Simulation summary

According to hybrid DFT (HSE06), a (100)-oriented surface of orthorhombic Sc2MnRh3 (No. 65) (film 8.7 angstroms in thickness) has a work function Φ of 4.0 eV.